DFT-LDA gives the wurtzite tin carbide (11-20) surface (H-terminated 5.3 Å slab) a VBM depth below vacuum of 5.16 eV.

GGA-PBEsol predicts that a sheet of BiSbSe$_{2}$Te has a VBM depth below vacuum of 5.61 eV.

GGA-PBE predicts that the Ga$_{2}$AlAs$_{2}$Sb (11-20) surface (P3m1) (8.4 Å thick) has a VBM depth below vacuum of 4.92 eV.

HSE06@PBE gives a sheet of GaTeCl (Pnnm) (2 ML) a VBM depth below vacuum of 7.01 eV.

HSE06@PBE predicts that the (11-20) surface of hexagonal LiO (P63/mmc) (4.7 Å film) has a VBM depth below vacuum of 5.83 eV.

GGA-PBEsol gives a (100) film of GaAl$_{2}$As$_{3}$ (approx. thickness: 10 Å, orientation: {110} (parent cubic basis), substitution: Sb for outermost As) a VBM depth below vacuum of 4.70 eV.

GGA-PBE gives a sheet of InGaSSe a VBM depth below vacuum of 5.78 eV.

PBE+D3(BJ) gives a sheet of Hf$_{2}$Sn$_{2}$S$_{3}$Se$_{5}$ (Cm) (2 ML) (remark: doubtful) a VBM depth below vacuum of 5.93 eV.

GGA-PBE gives the Zn$_{5}$Se$_{2}$Te$_{3}$ (11-20) surface (R3m) (6.3 Å thick) a VBM depth below vacuum of 5.30 eV.

revPBE predicts that the Sr$_{2}$HfSnO$_{6}$ (100) surface (I4/m) (5.7 Å thick) has a VBM depth below vacuum of 4.85 eV.

RPBE gives the GaAlN$_{2}$ (11-20) surface (P3m1) (6.3 Å thick) a VBM depth below vacuum of 5.72 eV.

GGA-PBE gives the (100) surface of tetragonal SrHfO3 (I4/mcm) (11.4 Å film) a VBM depth below vacuum of 6.07 eV.